| Formula | Space group | Case | Functional | Remark | Result |
|---|---|---|---|---|---|
| Mo2GaC | #187 | applied [1-100]–[11-20] shear of +2.25% | DFT (PBEsol) | - | average Fermi velocity 3.702 10⁵ m/s; energy relative to the unstrained structure 2.034 meV/atom; shear stress 2.020 GPa |
| ScWB2 | #38 | fixed TiWB2 cell | DFT (PBEsol) | doubtful | average Fermi velocity 5.099 10⁵ m/s |
| AgCuAuSn | #47 | - | r2SCAN meta-GGA | doubtful | average Fermi velocity 11.71 10⁵ m/s |
| I | I4/mmm | - | HSE06 hybrid DFT | doubtful | average Fermi velocity 14.73 10⁵ m/s |
| β-CoGa | - | under uniaxial strain of +1.2% in the [001] direction | r2SCAN-L | - | average Fermi velocity 2.631 10⁵ m/s; energy relative to the unstrained structure 0.555 meV/atom; σ_uniaxial (tensile > 0) 0.736 GPa |
| CdNbPt2 | #123 | fixed MgNbPt2 cell | DFT (PBEsol) | doubtful | average Fermi velocity 6.044 10⁵ m/s |
| HfPdHg2 | #123 | - | MS-PBEl | doubtful | average Fermi velocity 4.630 10⁵ m/s |
| Sr2CoGe | #160 | under uniaxial strain of -1% in the [0001] direction | r2SCAN+rVV10 | doubtful | average Fermi velocity 2.958 10⁵ m/s |
| L21 CeAu2In | - | - | AM05 | doubtful | average Fermi velocity 2.238 10⁵ m/s |
| CeN | Fm-3m | -1% biaxial strain in the (111) plane | r2SCAN meta-GGA | - | average Fermi velocity 2.409 10⁵ m/s; energy relative to the unstrained structure 3.205 meV/atom; average in-plane stress (σxx + σyy)/2 (tensile > 0) -2.850 GPa |
| MgSc2Fe | #123 | +2% (001) biaxial strain | revTPSS | doubtful | average Fermi velocity 3.137 10⁵ m/s; energy relative to the unstrained structure 6.236 meV/atom |
| RuIr | #164 | - | WC | - | average Fermi velocity 5.151 10⁵ m/s |
| CaZn | #63 | - | BEEF-vdW | doubtful | average Fermi velocity 4.444 10⁵ m/s |
| tetragonal cesium superoxide | #139 | +1.2% (001) biaxial strain | optB88-vdW | - | average Fermi velocity 0.940 10⁵ m/s; energy relative to the unstrained structure 0.673 meV/atom; average in-plane stress (σxx + σyy)/2 (tensile > 0) 0.755 GPa |
| 3R-niobium disulfide | - | under uniaxial strain of +2% in the [11-20] direction | TASK | - | average Fermi velocity 2.230 10⁵ m/s |
| B2 MnPd | - | (111) in-plane biaxial strain of -3%, no out-of-plane cell relaxation | MS1 | not the ground state; doubtful | average Fermi velocity 5.613 10⁵ m/s |
| HfV2In | #123 | fixed HfZr2In cell | SCAN | doubtful | average Fermi velocity 2.463 10⁵ m/s |
| zinc-blende hafnium nitride | - | - | r2SCAN meta-GGA | doubtful | average Fermi velocity 7.868 10⁵ m/s |
| L12 PtCu3 | - | under uniaxial strain of -3% in the [110] direction | rVV10 | doubtful | average Fermi velocity 5.192 10⁵ m/s |
| NiAs-type zirconium monotelluride | #194 | - | OFR2 | doubtful | average Fermi velocity 3.179 10⁵ m/s |
| lanthanum bismuthide | #123 | at 1.5 GPa | r2SCAN meta-GGA | doubtful | average Fermi velocity 3.653 10⁵ m/s |
| WCoNi2 | #139 | - | DFT (PBEsol) | - | average Fermi velocity 2.679 10⁵ m/s; Hill-averaged shear modulus GH 124.3 GPa; Hill-averaged Young's modulus 325.8 GPa; C11 390.0 GPa; C12 259.7 GPa; C13 215.4 GPa |
| Hf2Sn | #139 | +1.5% (001) biaxial strain | MN15-L | - | average Fermi velocity 3.527 10⁵ m/s |
| SiPd2 | I4/mmm | +2.25% shear strain between [100] and [001] | r2SCAN meta-GGA | doubtful | average Fermi velocity 8.270 10⁵ m/s |
| YHfPt2 | #123 | - | HSE06 hybrid DFT | - | average Fermi velocity 6.324 10⁵ m/s |
| V2CrFe | #225 | - | BLYP | doubtful | average Fermi velocity 2.341 10⁵ m/s |
| Ba2IrAu | #160 | -1.2% (0001) biaxial strain | DFT-LDA | - | average Fermi velocity 2.345 10⁵ m/s; energy relative to the unstrained structure 4.007 meV/atom; average in-plane stress (σxx + σyy)/2 (tensile > 0) -1.528 GPa |
| LiNbPt2 | #123 | -1% (001) biaxial strain | DFT (PBEsol) | doubtful | average Fermi velocity 5.819 10⁵ m/s; energy relative to the unstrained structure 2.068 meV/atom |
| In2AsP | #123 | applied [001]–[110] shear of +1.5% | r2SCAN meta-GGA | doubtful | average Fermi velocity 6.340 10⁵ m/s |
| PbSiC2 | #25 | fixed SnSiC2 cell | rev-vdW-DF2 | doubtful | average Fermi velocity 7.199 10⁵ m/s |
| ZrZnPbAl | Pmmm | -2.4% biaxial strain in the (001) plane, other dimensions held | optB86b-vdW | doubtful | average Fermi velocity 5.792 10⁵ m/s |
| MgAg2Zn | #123 | fixed MgAg2Sn cell | rMGGAC | doubtful | average Fermi velocity 11.82 10⁵ m/s |